Computed values

Sr2Au3Bi in No. 69 | r2SCAN meta-GGA | density: 9.72 g/cm³ | energy above competing phases: 34 meV/atom | cohesive energy: 3.48 eV/atom | states at Fermi level: 0.30 per eV per atom
ordered Cd0.5Zn0.5Te in No. 115 | r2SCAN+rVV10 | density: 5.76 g/cm³ | energy above competing phases: 12 meV/atom | cohesive energy: 2.52 eV/atom
ordered Sn0.5Ge0.5O2 in No. 65 | r2SCAN meta-GGA | density: 6.62 g/cm³ | energy above competing phases: 51 meV/atom | cohesive energy: 4.88 eV/atom
MgNiGa4 in Cmcm | r2SCAN meta-GGA | density: 6.24 g/cm³ | energy above competing phases: 41 meV/atom | cohesive energy: 3.17 eV/atom | states at Fermi level: 0.30 per eV per atom
ZrBeSi in No. 194 | GGA-PBEsol | density: 4.99 g/cm³ | energy above competing phases: -94 meV/atom | states at Fermi level: 0.15 per eV per atom [measured: density = 4.95 g/cm³ (filled NiAs type, X-ray diffraction)]
Na2NpO4 in No. 61 | r2SCAN+U | density: 5.82 g/cm³ | energy above competing phases: 14 meV/atom
Li2TiN2 in P-3m1 | r2SCAN meta-GGA | density: 3.41 g/cm³ | cohesive energy: 4.71 eV/atom
Fe2CoAl in P4/nmm | r2SCAN meta-GGA | density: 6.98 g/cm³ | energy above competing phases: 32 meV/atom | cohesive energy: 4.67 eV/atom | states at Fermi level: 0.44 per eV per atom
skutterudite CoSb3 | r2SCAN meta-GGA | density: 7.59 g/cm³ | energy above competing phases: -74 meV/atom | cohesive energy: 3.23 eV/atom [measured: density = 7.63 g/cm³ (skutterudite, single crystal, X-ray density from cell constant, single-crystal X-ray diffraction)]
Sc6CoCu5 in No. 71 | r2SCAN+rVV10 | density: 5.40 g/cm³ | energy above competing phases: 11 meV/atom | cohesive energy: 4.51 eV/atom | states at Fermi level: 0.63 per eV per atom
MnAl2O4 spinel in No. 227 | r2SCAN+U+rVV10 | density: 4.18 g/cm³ | energy above competing phases: -27 meV/atom [measured: density = 4.077 g/cm³ (spinel, calculated from cell)]
TiSnO4 in Cmmm | r2SCAN+U | density: 5.66 g/cm³ | energy above competing phases: 20 meV/atom
Ca2MgPt3 in No. 166 | r2SCAN meta-GGA | density: 10.01 g/cm³ | energy above competing phases: -9 meV/atom | cohesive energy: 4.79 eV/atom | states at Fermi level: 0.35 per eV per atom
MgNi7C32O32 in No. 146 | r2SCAN+rVV10 | density: 1.94 g/cm³ | energy above competing phases: 493 meV/atom | cohesive energy: 5.80 eV/atom | states at Fermi level: 0.16 per eV per atom
NaInS2 in Pna21 | r2SCAN meta-GGA | density: 3.11 g/cm³ | energy above competing phases: 37 meV/atom | cohesive energy: 3.42 eV/atom
LaCoSi3 in No. 107 | r2SCAN+rVV10 | density: 5.64 g/cm³ | energy above competing phases: -6 meV/atom | cohesive energy: 5.38 eV/atom | states at Fermi level: 0.37 per eV per atom